First-principles data

Within collision-limit rate theory on ωB97M-V//ωB97X-D3(BJ), the homogeneous gas reaction in which YCl$_3$ and SiH(CH$_3$)$_3$ swap ligands to yield YHCl$_2$ and SiCl(CH$_3$)$_3$ (remark: not checked against measurements; no saddle was found, and the real rate may be far lower) is found to have a log10 of an upper limit on the reaction probability per collision at 100 °C in the high-pressure limit of -15.1, a log10 of an upper limit on the reaction probability per collision at 200 °C in the high-pressure limit of -11.7, a log10 of an upper limit on the reaction probability per collision at 300 °C in the high-pressure limit of -9.5 and a log10 of an upper limit on the reaction probability per collision at 400 °C in the high-pressure limit of -7.9.
Within binary-encounter-Bethe (BEB) theory on Hartree-Fock orbitals with an ωB97M-V threshold, gaseous SiHMe2 (name: hydridodimethylsilicon) (remark: this method missed its lab check) is found to have a peak electron-impact TICS of 9.87 Å².
Within r2SCAN+rVV10, the band of the umbrella of CH3 bonded to Ga (one mode per cell) at the reacting site after the step O-GaMe2* + H2O → O-GaMe(OH)* + CH4 (earlier: GaMe3 binds at O-H and loses Me as CH4) on amorphous InGaZnO$_4$ with 6.9 OH/nm² (computational cell 1.2 nm² in area) (remark: not checked against measurements; one small patch, and a learned potential made the glass; the product may have lower forms) is found to have an out-of-plane IR intensity per cell of 3.8 km/mol.
Within DD-PBE0 on HSE06 geometries, the (Zn$_{\mathrm{Al}}$ + Ge$_{\mathrm{Al}}$) complex in alpha-alumina (+1 charge state, S = 1/2, symmetry close to C1) is found to have a total spin population on the Al atoms of -0.02 electrons, a total spin population on the Ge atoms of 0.00 electrons, a total spin population on the O atoms of 0.89 electrons and a total spin population on the Zn atoms of 0.13 electrons.
The etch step (*Si)3Si• + C2F6(g) → (*Si)3SiF + CF3(CF2)(g) (the dangling bond taking F from C2F6) on hydrogen-terminated silicon (111) with one Si-H bond per top-layer atom (simulation box with 1.15 nm² in-plane area) was studied in rev-vdW-DF2//r2SCAN+rVV10 (remark: not checked against measurements), where its E$_{ads}$ of the reactant (negative if bound) equals -0.17 eV, its energy of the separated products relative to the separated reactants equals -0.43 eV, its E(adsorbed products) − E(separated reactants) equals -0.65 eV and its desorption energy E$_{des}$ of the volatile product equals 0.22 eV.
Zn solute atom at the [1-10]-axis Σ3 symmetric tilt CSL boundary on the (112) plane of bcc W (replacing W at the most open boundary site, coverage of one solute atom per 0.74 nm²) was studied in DFT-r2SCAN (remark: this method missed its lab check), where its E$_{seg}$ relative to a substitutional site in bulk W (negative if bound) equals 0.14 eV.
Sc at the Σ3 (112)[1-10] coherent twin boundary in bcc Mo (on Mo sites, solute coverage 1.37 atoms/nm²) was studied in r2SCAN + Landauer transport (remark: this method missed its lab check on pure metals' clean boundaries; the solute hardly binds there; the solute's site lies off the boundary plane; may not be converged), where its ΔRA relative to the clean boundary equals 0.102 fΩ m², its resistance–area product (RA) equals 0.763 fΩ m², its mean electron reflection probability equals 47.8 % and its Landauer conductance divided by cross-sectional area equals 0.6267 ×10¹⁵ S/m².
gaseous Cu(NH2)2 (name: diamidocopper) was studied in binary-encounter-Bethe (BEB) theory on G0W0 levels//ωB97X-D3(BJ) (remark: not checked against measurements), where its total EI cross section (10 eV) equals 0.209 Å², its total EI cross section (12 eV) equals 0.760 Å², its total EI cross section (15 eV) equals 1.82 Å², its total EI cross section (20 eV) equals 3.69 Å², its total EI cross section (30 eV) equals 6.31 Å² and its total EI cross section (50 eV) equals 8.74 Å².
Within optB88-vdW//rev-vdW-DF2, adsorbed HI on Al$_3$Sc(111) (mixed Al/Sc termination, I precoverage 6.0 nm⁻²) (slab area 1.16 × 10⁻¹⁴ cm² per cell) (remark: the same calculation in rev-vdW-DF2 missed its lab check on clean surfaces) is found to have a ΔE$_{ads}$ (negative for stable adsorption) of -0.30 eV.
Within PBE0-D3(BJ)/SMD//B3LYP-D4, the HF$_2$⁻-induced splitting of the Si–Si linkage in SiH(OH)$_2$-SiH$_3$ (a molecular model of silicon) in water with NH$_4$⁺ present (1 M pre-complexed etchant, +3 explicit H2O, associative route) (remark: this method missed its lab check) is found to have a Gibbs energy of activation at 25 °C taken as the largest increase from the reactants or any preceding minimum of 59.9 kJ mol⁻¹ and a common logarithm of the transition-state theory (TST) rate per bond per second with 1 molar pre-associated etchant at 25 °C of 2.3.
The ligand transfer O* + SOBr2 → O-SOBr* + Br*, which hands Br to a top Mo atom (originally bonded to 6 O) on pristine α-MoO$_3$(010) (periodic surface cell, 1.29 nm² in area) was studied in r2SCAN+rVV10 (remark: the slab may be too thin), where its zero-point correction to the activation barrier from the adsorbed state equals -0.01 eV, its ZPE correction to the transition-state energy (vs. separated reactants) equals 0.01 eV, its ZPE correction to the adsorption energy before reaction equals 0.02 eV and its ZPE(product) − ZPE(separated reactants) equals 0.03 eV.
As on Ga's site next to Sn on Ga's site in zinc-blende GaAs (F-43m) (charge 0, spin 1/2, about Cs symmetry, nucleus: As with 3 Ga at 2.43 to 2.45 Å and 1 As at 2.51 Å, 2.51 Å from the atom with the most spin, mean of 2 alike) was studied in r2SCAN on HSE06 geometries (remark: the isotropic part lacks core polarization; in a test radical the isotropic part was over 25% off the all-electron value), where its isotropic hyperfine coupling to arsenic-75 equals 105 MHz and its ⁷⁵As anisotropic HFCC (A∥ − A$_{iso}$)/2 equals 30.2 MHz.
Within DFT-r2SCAN, the 11 O atoms (those within 4 Å of the defect) at interstitial H (charge -1; as H on metal; nearest metals Zn at 1.7 Å, Zn at 1.8 Å, Zn at 2.8 Å, Zn at 3.1 Å and In at 3.5 Å) in indium zinc oxide (amorphous, 1 In per 1 Zn) (remark: not checked against measurements; a learned potential made the glass; usually not the lowest form at this charge; without the cell's charged background, about 0.2 eV higher per unit of positive charge) is found to have an average initial-state O 1s core-level binding energy shift relative to the same atoms in the defect-free structure of -0.14 eV.
Within PBEsol on r2SCAN geometries, aluminum hopping between interstitial positions in tantalum nitride (P-62m, No. 189) (remark: not checked against measurements; may not be converged with the cell's size; a lower path may be missing) is found to have a highest saddle-point energy along the Al diffusion path relative to bulk Al of 9.74 eV.
Within r2SCAN + T-matrix and Boltzmann transport, the point defect B$_{\mathrm{Si}}$ in beta-silicon nitride (neutral charge state, 1 unpaired electron, defect concentration 1 × 10²⁰ cm⁻³) (remark: this method missed its lab check; leaves out scattering by the defect's spin or reorientation; this method makes the pure crystal's conductivity far too high) is found to have a phonon thermal conductivity normal to the c-axis at 300 K of 110 W m⁻¹ K⁻¹ and a lattice contribution to the thermal conductivity in the c direction at 300 K of 232 W m⁻¹ K⁻¹.
The reaction O-Cu(dmap)* + H2O → O-Cu(OH)* + Hdmap (co-reactant's ligand exchange; following O-H* + Cu(dmap)2 → O-Cu(dmap)* + Hdmap; the grafted Cu is bonded to one O and one OH of the surface; dmap = 1-dimethylamino-2-propoxo) on low-cristobalite SiO$_2$(101) with 4.9 single silanol groups per square nanometre (slab model with a 1.63 nm² lateral cell) was studied in HSE06-D3(BJ)//r2SCAN+rVV10 with a CCSD(T) cluster correction (remark: not checked against measurements; the reference surface relaxed to a lower form), where its reactant adsorption energy (negative if bound) equals -0.71 eV and its reaction energy to the adsorbed product state, referenced to the separated reactants, before desorption equals -0.03 eV.
Within HSE06 on r2SCAN geometries, B_C at the 60° perfect dislocation in carbon (Fd-3m, No. 227) (Burgers vector 1/2⟨110⟩, line along ⟨110⟩, glide plane (111), core structure: glide set, with a 5/7 ring and its core atoms paired along the line, one defect per 10.1 Å of line) (remark: the same calculation in r2SCAN missed its lab check in Si) is found to have a defect–dislocation interaction energy at defect charge q = -1, with attraction counted as positive of 1.43 eV.
an H interstitial near where HfO$_2$ meets the (0001) face of GaN (HfO$_2$ on N-face GaN(000-1), interface 2, 5.1 Å deep in the GaN, 1 N neighbours for q = +1, 3 Ga for q = -1) was studied in TASK (remark: one site in one model; a metastable level in HSE06; the same calculation in HSE06 missed its lab check), where its thermodynamic charge transition level ε(0/-1) referenced to the GaN valence band maximum equals 1.25 eV.
the decomposition of adsorbed SiF$_2$I$_2$ to adsorbed SiF$_2$I and adsorbed I on the silicon-terminated (10-11) face of hexagonal MoSi$_2$ was studied in harmonic transition-state theory on RPBE//rev-vdW-DF2 (remark: the surface itself rearranges), where its log10 of the reverse reaction rate per site in s⁻¹ at unit coverages and 300 °C equals 0.1.
the gas-phase dissociation CuF(hfac) → CuF + hfac (hfac: hexafluoroacetylacetonato) was studied in PBE0-D3(BJ)//ωB97X-D3(BJ) (remark: not checked against measurements), where its BDE at 0 K equals 3.40 eV.
Within r2SCAN+rVV10, a shorted capacitor of tetragonal (P4mm) KNbO3 (001) between Au(001) electrodes (16 cation planes thick, ending in NbO2 below and KO above, fcc Au strained to fit the film, abrupt single-domain model, polarized toward the top interface, planes counted from the interface that the polarization points away from) (remark: not checked against measurements) is found to have a cation ⟨q$_{Bader}$⟩ in cation layer 13 of 2.84 e, a cation ⟨q$_{Bader}$⟩ in cation layer 14 of 0.84 e, a cation ⟨q$_{Bader}$⟩ in cation layer 15 of 2.82 e and a cation ⟨q$_{Bader}$⟩ in cation layer 16 of 0.83 e.
interstitial Be in amorphous Ir$_{45}$Ta$_{55}$ (largest-void insertion with ionic relaxation, mean of the per-site values) was studied in DFT-r2SCAN (remark: this method missed its lab check; a learned potential made the glass; single hops understate the barrier to diffusion), where its lowest hopping barrier (single jump) equals 1.34 eV.
Within PBEsol at r2SCAN's lattice, the (H$_{\mathrm{i}}$ + H$_{\mathrm{i}}$) complex in wurtzite beryllium oxide (charge 0, C3v symmetry, local vibrational mode: the 2nd highest of 3, mainly a rattling of the whole H2 molecule, 2-fold degenerate) is found to have a vibrational frequency in the harmonic approximation of 1502 cm^-1.
Within r2SCAN with HSE06 band edges, the point defect Nb$_{\mathrm{B}}$ in c-boron nitride (atoms exchanged with reservoirs of the pure elements) (remark: not converged with the cell's size; not checked against measurements) is found to have an energy of defect formation with the Fermi level at the gap centre of 10.09 eV and a most stable charge state with the Fermi level at midgap of 1 e.